Calculated properties

PBEsol on rescaled r2SCAN geometries run on hexagonal Pd2Si in P-62m, #189, boron interstitial defect (B_i), in equilibrium with B2H6 and H2 at 1 bar each, compound phases excluded (remark: not checked against measurements; beyond the dilute limit, so only a formal value) finished: log10 of the equilibrium concentration of dissolved B in atoms per host atom at 400 °C = -1.2, log10 of the equilibrium concentration of dissolved B in atoms per host atom at 800 °C = 1.4